When a (110)-oriented gamma-LiFeO2 surface (I41/amd, No. 141) (sites: 1) is calculated with RPA, on RPBE's structures (remark: relaxed again to a c axis 6% longer than its try's), the E_ads^RPA(H2O) is -1.22 eV. We ran RPA, on RPBE's structures on a (001)-oriented WNi3 surface (Pmmn, No. 59) (sites: 1) and found that its E_ads^RPA(H2O) is -0.45 eV, its E_ads^RPA(NH3) is -0.94 eV and its E_ads(H2O) − E_ads(NH3) (RPA) is 0.49 eV. When a (010)-oriented Ni2PtB surface (Cmcm, No. 63) (sites: 1) is calculated with RPA, on RPBE's structures, the E_ads^RPA(H2O) is -0.37 eV, the E_ads^RPA(NH3) is -0.97 eV and the E_ads(H2O) − E_ads(NH3) (RPA) is 0.59 eV. We ran the study of adsorption in the RPA (on RPBE's orbitals and r2SCAN's structures) on a (010)-oriented CaY5Ag6 surface (Cmmm, No. 65) (sites: 1) and found that its E_ads^RPA(H2O) is -0.86 eV, its E_ads^RPA(NH3) is -1.01 eV and its E_ads(H2O) − E_ads(NH3) (RPA) is 0.15 eV. When a (10-10)-oriented CsNiCl3-type CsCdBr3 surface (sites: 1) is calculated with the study of adsorption in the RPA (on RPBE's orbitals and r2SCAN+rVV10's structures), the E_ads^RPA(H2O) is -0.39 eV.